Relaxed structures from a DFT study of NH2NH adsorbed on Rh(111) precovered with 1.3 (Cp) per nm²

They can include metastable forms and reference structures, such as a clean host or a free molecule. Learned potentials proposed many of the starting structures, and made any amorphous part.

A slab (C10H13N2Rh100), relaxed in rev-vdW-DF2 with the first 50 atoms held:
125
Lattice="13.4753 0 0 -6.7377 11.67 0 0 0 22.5" pbc="T T F"
Rh 0 1.556 6
Rh 2.695 1.556 6
Rh 5.39 1.556 6
Rh 8.085 1.556 6
Rh 10.78 1.556 6
Rh -1.347 3.89 6
Rh 1.348 3.89 6
Rh 4.043 3.89 6
Rh 6.738 3.89 6
Rh 9.433 3.89 6
Rh -2.695 6.224 6
Rh 0 6.224 6
Rh 2.695 6.224 6
Rh 5.39 6.224 6
Rh 8.085 6.224 6
Rh -4.043 8.558 6
Rh -1.347 8.558 6
Rh 1.348 8.558 6
Rh 4.043 8.558 6
Rh 6.738 8.558 6
Rh -5.39 10.892 6
Rh -2.695 10.892 6
Rh 0 10.892 6
Rh 2.695 10.892 6
Rh 5.39 10.892 6
Rh 1.348 0.778 8.2
Rh 4.043 0.778 8.2
Rh 6.738 0.778 8.2
Rh 9.433 0.778 8.2
Rh 12.128 0.778 8.2
Rh 0 3.112 8.2
Rh 2.695 3.112 8.2
Rh 5.39 3.112 8.2
Rh 8.085 3.112 8.2
Rh 10.78 3.112 8.2
Rh -1.347 5.446 8.2
Rh 1.348 5.446 8.2
Rh 4.043 5.446 8.2
Rh 6.738 5.446 8.2
Rh 9.433 5.446 8.2
Rh -2.695 7.78 8.2
Rh 0 7.78 8.2
Rh 2.695 7.78 8.2
Rh 5.39 7.78 8.2
Rh 8.085 7.78 8.2
Rh -4.043 10.114 8.2
Rh -1.347 10.114 8.2
Rh 1.348 10.114 8.2
Rh 4.043 10.114 8.2
Rh 6.738 10.114 8.2
Rh 5.388 4.667 10.348
Rh -5.385 9.335 10.349
Rh -1.348 2.337 10.352
Rh 1.357 2.34 10.363
Rh 4.056 2.326 10.369
Rh 6.726 2.327 10.374
Rh 9.423 2.328 10.355
Rh -2.693 4.672 10.35
Rh 0.003 4.682 10.366
Rh 2.696 4.682 10.377
Rh 8.084 4.681 10.381
Rh -4.037 7.007 10.362
Rh -1.337 7.013 10.367
Rh 1.348 7.005 10.376
Rh 4.028 7 10.377
Rh 6.735 7 10.358
Rh -2.704 9.336 10.419
Rh 0.002 9.338 10.399
Rh 2.681 9.326 10.383
Rh 5.398 9.316 10.397
Rh -6.733 11.669 10.352
Rh -4.022 11.661 10.369
Rh -1.349 11.665 10.379
Rh 1.334 11.658 10.366
Rh 4.036 11.658 10.358
Rh -0.014 1.563 12.525
Rh 2.669 1.578 12.507
Rh 8.118 1.575 12.512
Rh 10.785 1.556 12.529
Rh -1.359 3.878 12.525
Rh 1.342 3.858 12.51
Rh 4.059 3.903 12.514
Rh 6.74 3.9 12.521
Rh 9.444 3.882 12.521
Rh -2.681 6.198 12.517
Rh 5.384 6.206 12.513
Rh -1.388 8.536 12.511
Rh 4.081 8.575 12.517
Rh -5.409 10.944 12.508
Rh 2.706 10.912 12.524
Rh 5.389 10.91 12.53
Rh -0.016 6.201 12.605
Rh 8.086 6.166 12.575
Rh -4.072 8.577 12.608
Rh 6.745 8.592 12.613
Rh 0.014 10.909 12.601
Rh 5.4 1.591 12.694
Rh 2.709 6.207 12.696
Rh 1.35 8.563 12.701
Rh -2.707 10.902 12.708
N 8.075 8.307 14.183
C 0.505 6.44 14.64
N 8.071 6.912 14.567
C -0.488 11.213 14.642
C 3.932 0.069 14.732
C 6.091 1.011 14.696
C 4.691 1.335 14.729
C 1.876 5.889 14.698
C 2.816 6.975 14.732
C 0.656 7.907 14.698
C 2.054 8.241 14.735
C -1.86 10.657 14.706
H 8.056 8.934 14.998
H 2.918 0.003 15.13
H 6.883 1.67 15.054
H 4.278 2.265 15.12
H 2.085 4.882 15.064
H 7.218 6.662 15.083
H 8.919 6.661 15.093
H 3.831 6.905 15.126
H -0.136 8.549 15.077
H 2.465 9.166 15.144
H -2.078 9.658 15.09
H -0.307 5.947 15.185
H 0.326 10.747 15.21

A slab (C10H13N2Rh100), relaxed in rev-vdW-DF2 with the first 50 atoms held:
125
Lattice="13.4753 0 0 -6.7377 11.67 0 0 0 22.5" pbc="T T F"
Rh 0 1.556 6
Rh 2.695 1.556 6
Rh 5.39 1.556 6
Rh 8.085 1.556 6
Rh 10.78 1.556 6
Rh -1.347 3.89 6
Rh 1.348 3.89 6
Rh 4.043 3.89 6
Rh 6.738 3.89 6
Rh 9.433 3.89 6
Rh -2.695 6.224 6
Rh 0 6.224 6
Rh 2.695 6.224 6
Rh 5.39 6.224 6
Rh 8.085 6.224 6
Rh -4.043 8.558 6
Rh -1.347 8.558 6
Rh 1.348 8.558 6
Rh 4.043 8.558 6
Rh 6.738 8.558 6
Rh -5.39 10.892 6
Rh -2.695 10.892 6
Rh 0 10.892 6
Rh 2.695 10.892 6
Rh 5.39 10.892 6
Rh 1.348 0.778 8.2
Rh 4.043 0.778 8.2
Rh 6.738 0.778 8.2
Rh 9.433 0.778 8.2
Rh 12.128 0.778 8.2
Rh 0 3.112 8.2
Rh 2.695 3.112 8.2
Rh 5.39 3.112 8.2
Rh 8.085 3.112 8.2
Rh 10.78 3.112 8.2
Rh -1.347 5.446 8.2
Rh 1.348 5.446 8.2
Rh 4.043 5.446 8.2
Rh 6.738 5.446 8.2
Rh 9.433 5.446 8.2
Rh -2.695 7.78 8.2
Rh 0 7.78 8.2
Rh 2.695 7.78 8.2
Rh 5.39 7.78 8.2
Rh 8.085 7.78 8.2
Rh -4.043 10.114 8.2
Rh -1.347 10.114 8.2
Rh 1.348 10.114 8.2
Rh 4.043 10.114 8.2
Rh 6.738 10.114 8.2
Rh 1.347 2.332 10.349
Rh 0.005 0.004 10.355
Rh 10.775 0.013 10.358
Rh 6.736 2.334 10.351
Rh 9.431 2.347 10.373
Rh -1.353 2.352 10.374
Rh 4.046 2.353 10.39
Rh -2.693 4.672 10.374
Rh -0.018 4.668 10.375
Rh 2.693 4.668 10.35
Rh 5.394 4.669 10.361
Rh 8.102 4.661 10.375
Rh -4.029 7 10.366
Rh -1.349 7.004 10.384
Rh 1.356 6.99 10.394
Rh 4.044 7.001 10.358
Rh 6.734 6.991 10.385
Rh -5.381 9.333 10.355
Rh -2.68 9.338 10.374
Rh -0.005 9.335 10.382
Rh 2.691 9.334 10.351
Rh 5.393 9.335 10.351
Rh -4.021 11.663 10.381
Rh -1.347 11.666 10.381
Rh 1.333 11.664 10.38
Rh 0.005 1.539 12.517
Rh 10.779 1.52 12.509
Rh 2.674 1.562 12.519
Rh 5.382 1.604 12.522
Rh 8.081 1.559 12.515
Rh 1.309 3.849 12.512
Rh 6.743 3.871 12.517
Rh 0.021 6.235 12.514
Rh 8.068 6.242 12.508
Rh 1.389 8.54 12.522
Rh -4.072 8.555 12.517
Rh 4.049 8.594 12.52
Rh 6.736 8.578 12.527
Rh -5.408 10.896 12.526
Rh 2.707 10.892 12.522
Rh 5.391 10.891 12.526
Rh 4.009 3.889 12.613
Rh -2.708 6.238 12.606
Rh 2.678 6.2 12.609
Rh 5.433 6.261 12.572
Rh -1.342 8.56 12.59
Rh -1.341 3.883 12.697
Rh 9.411 3.881 12.7
Rh -2.722 10.902 12.702
Rh 0.026 10.911 12.696
N 3.577 5.186 14.176
C -2.725 5.658 14.641
N 4.78 5.89 14.565
C -1.316 9.133 14.634
C -1.95 3.411 14.731
C 10.048 3.389 14.73
C 9.585 4.749 14.701
C -1.531 4.786 14.7
C -2.511 10.001 14.701
C -0.152 10.04 14.696
C -2.093 11.375 14.729
C -0.615 11.399 14.725
H 3.031 4.872 14.987
H 4.049 0.524 15.134
H 6.694 0.568 15.124
H 9.478 2.547 15.124
H -1.355 2.588 15.129
H -0.566 5.141 15.066
H 8.614 5.077 15.074
H 5.417 5.279 15.094
H 4.564 6.752 15.081
H -3.476 9.647 15.067
H 0.824 9.716 15.062
H -2.75 6.595 15.207
H -1.289 8.187 15.184

A slab (C10H13N2Rh100), relaxed in rev-vdW-DF2 with the first 50 atoms held:
125
Lattice="13.4753 0 0 -6.7377 11.67 0 0 0 22.5" pbc="T T F"
Rh 0 1.556 6
Rh 2.695 1.556 6
Rh 5.39 1.556 6
Rh 8.085 1.556 6
Rh 10.78 1.556 6
Rh -1.347 3.89 6
Rh 1.348 3.89 6
Rh 4.043 3.89 6
Rh 6.738 3.89 6
Rh 9.433 3.89 6
Rh -2.695 6.224 6
Rh 0 6.224 6
Rh 2.695 6.224 6
Rh 5.39 6.224 6
Rh 8.085 6.224 6
Rh -4.043 8.558 6
Rh -1.347 8.558 6
Rh 1.348 8.558 6
Rh 4.043 8.558 6
Rh 6.738 8.558 6
Rh -5.39 10.892 6
Rh -2.695 10.892 6
Rh 0 10.892 6
Rh 2.695 10.892 6
Rh 5.39 10.892 6
Rh 1.348 0.778 8.2
Rh 4.043 0.778 8.2
Rh 6.738 0.778 8.2
Rh 9.433 0.778 8.2
Rh 12.128 0.778 8.2
Rh 0 3.112 8.2
Rh 2.695 3.112 8.2
Rh 5.39 3.112 8.2
Rh 8.085 3.112 8.2
Rh 10.78 3.112 8.2
Rh -1.347 5.446 8.2
Rh 1.348 5.446 8.2
Rh 4.043 5.446 8.2
Rh 6.738 5.446 8.2
Rh 9.433 5.446 8.2
Rh -2.695 7.78 8.2
Rh 0 7.78 8.2
Rh 2.695 7.78 8.2
Rh 5.39 7.78 8.2
Rh 8.085 7.78 8.2
Rh -4.043 10.114 8.2
Rh -1.347 10.114 8.2
Rh 1.348 10.114 8.2
Rh 4.043 10.114 8.2
Rh 6.738 10.114 8.2
Rh -1.345 2.337 10.349
Rh 2.702 0.003 10.37
Rh 8.075 0.017 10.396
Rh 10.778 -0.001 10.353
Rh 4.039 2.347 10.371
Rh 6.733 2.333 10.351
Rh 9.431 2.335 10.355
Rh 1.349 2.351 10.377
Rh 0.012 4.665 10.374
Rh 2.701 4.666 10.378
Rh 5.396 4.652 10.414
Rh 8.085 4.672 10.361
Rh 10.769 4.673 10.387
Rh -4.04 7.016 10.374
Rh -1.342 7.011 10.38
Rh 1.355 6.996 10.362
Rh 4.039 6.987 10.371
Rh 6.733 6.994 10.357
Rh -5.375 9.326 10.374
Rh -2.693 9.332 10.372
Rh -0.01 9.328 10.379
Rh 2.69 9.336 10.357
Rh 5.391 9.33 10.358
Rh -6.727 11.669 10.36
Rh -1.357 11.664 10.363
Rh -0.026 1.543 12.524
Rh 2.68 1.529 12.507
Rh 5.354 1.527 12.508
Rh 10.799 1.533 12.515
Rh -1.35 3.873 12.52
Rh -2.692 6.202 12.511
Rh -0.006 6.233 12.506
Rh 5.423 6.232 12.519
Rh 8.07 6.242 12.522
Rh 1.365 8.56 12.521
Rh 4.043 8.572 12.531
Rh 6.718 8.553 12.525
Rh -5.428 10.9 12.512
Rh 0.021 10.9 12.518
Rh 2.7 10.902 12.529
Rh 5.382 10.886 12.527
Rh 8.062 1.547 12.603
Rh 6.736 3.854 12.606
Rh 9.484 3.912 12.575
Rh 2.697 6.246 12.604
Rh -2.701 10.904 12.604
Rh 1.322 3.882 12.703
Rh 4.047 3.888 12.697
Rh -4.065 8.552 12.703
Rh -1.331 8.559 12.702
N 7.637 2.832 14.182
N 8.852 3.518 14.568
C 2.687 5.676 14.642
C -2.699 10.345 14.64
C 1.936 3.423 14.735
C 3.413 3.416 14.733
C 1.503 4.794 14.7
C 3.862 4.781 14.7
C -3.439 8.092 14.736
C -1.961 8.089 14.735
C -3.881 9.459 14.703
C -1.518 9.456 14.701
H 7.108 2.497 14.997
H 1.347 2.597 15.137
H 3.99 2.581 15.135
H 9.495 2.893 15.072
H 8.647 4.368 15.109
H 0.535 5.137 15.068
H 4.834 5.119 15.063
H -4.025 7.266 15.141
H -1.38 7.26 15.141
H -4.85 9.799 15.07
H -0.549 9.796 15.07
H 2.694 6.627 15.185
H -2.699 11.293 15.19

A slab (C10H13N2Rh100), relaxed in rev-vdW-DF2 with the first 50 atoms held:
125
Lattice="13.4753 0 0 -6.7377 11.67 0 0 0 22.5" pbc="T T F"
Rh 0 1.556 6
Rh 2.695 1.556 6
Rh 5.39 1.556 6
Rh 8.085 1.556 6
Rh 10.78 1.556 6
Rh -1.347 3.89 6
Rh 1.348 3.89 6
Rh 4.043 3.89 6
Rh 6.738 3.89 6
Rh 9.433 3.89 6
Rh -2.695 6.224 6
Rh 0 6.224 6
Rh 2.695 6.224 6
Rh 5.39 6.224 6
Rh 8.085 6.224 6
Rh -4.043 8.558 6
Rh -1.347 8.558 6
Rh 1.348 8.558 6
Rh 4.043 8.558 6
Rh 6.738 8.558 6
Rh -5.39 10.892 6
Rh -2.695 10.892 6
Rh 0 10.892 6
Rh 2.695 10.892 6
Rh 5.39 10.892 6
Rh 1.348 0.778 8.2
Rh 4.043 0.778 8.2
Rh 6.738 0.778 8.2
Rh 9.433 0.778 8.2
Rh 12.128 0.778 8.2
Rh 0 3.112 8.2
Rh 2.695 3.112 8.2
Rh 5.39 3.112 8.2
Rh 8.085 3.112 8.2
Rh 10.78 3.112 8.2
Rh -1.347 5.446 8.2
Rh 1.348 5.446 8.2
Rh 4.043 5.446 8.2
Rh 6.738 5.446 8.2
Rh 9.433 5.446 8.2
Rh -2.695 7.78 8.2
Rh 0 7.78 8.2
Rh 2.695 7.78 8.2
Rh 5.39 7.78 8.2
Rh 8.085 7.78 8.2
Rh -4.043 10.114 8.2
Rh -1.347 10.114 8.2
Rh 1.348 10.114 8.2
Rh 4.043 10.114 8.2
Rh 6.738 10.114 8.2
Rh 9.441 2.336 10.338
Rh 8.086 0.006 10.369
Rh 10.787 0.013 10.39
Rh -1.345 2.334 10.363
Rh 1.348 2.34 10.355
Rh 4.041 2.332 10.357
Rh 6.747 2.33 10.37
Rh -2.694 4.672 10.361
Rh -0.001 4.685 10.369
Rh 2.695 4.681 10.366
Rh 5.395 4.672 10.351
Rh 8.104 4.669 10.388
Rh -4.037 7.015 10.383
Rh -1.334 6.997 10.374
Rh 1.349 7.005 10.373
Rh 4.038 7.005 10.365
Rh 6.743 7.008 10.373
Rh -5.388 9.334 10.375
Rh -2.701 9.324 10.382
Rh 0.012 9.327 10.375
Rh 2.686 9.336 10.374
Rh 5.393 9.334 10.372
Rh -6.726 11.662 10.376
Rh -4.057 11.659 10.375
Rh -1.354 11.659 10.361
Rh 0.005 1.569 12.525
Rh 2.694 1.575 12.524
Rh 5.37 1.56 12.529
Rh -1.324 3.901 12.505
Rh 1.35 3.861 12.512
Rh 4.05 3.885 12.524
Rh 6.71 3.899 12.52
Rh -2.694 6.209 12.522
Rh 5.387 6.213 12.522
Rh 8.089 6.184 12.523
Rh -1.36 8.563 12.505
Rh 4.063 8.573 12.512
Rh -2.671 10.913 12.51
Rh -0.007 10.897 12.524
Rh 2.69 10.887 12.519
Rh 5.365 10.924 12.52
Rh 8.034 1.534 12.573
Rh 10.77 1.567 12.614
Rh 9.429 3.875 12.612
Rh 2.714 6.213 12.593
Rh 6.721 8.547 12.606
Rh -0.004 6.21 12.702
Rh -4.037 8.544 12.698
Rh 1.357 8.574 12.704
Rh -5.393 10.911 12.697
N 9.896 2.606 14.182
N 8.686 1.91 14.569
C 2.232 6.487 14.636
C 7.211 8.834 14.641
C 0.871 5.914 14.698
C -0.089 6.983 14.737
C 2.058 7.953 14.699
C 0.654 8.26 14.737
C 8.569 8.253 14.699
C -3.941 9.317 14.729
C 7.393 10.3 14.7
C -4.677 10.599 14.73
H 10.439 2.921 14.995
H 8.898 1.049 15.091
H 8.046 2.525 15.09
H 0.681 4.903 15.063
H -1.099 6.894 15.14
H 8.754 7.242 15.066
H 2.843 8.618 15.063
H -2.931 9.228 15.133
H 0.233 9.182 15.141
H 6.615 10.972 15.066
H -4.247 11.519 15.129
H 3.054 6.006 15.177
H 6.388 8.36 15.188
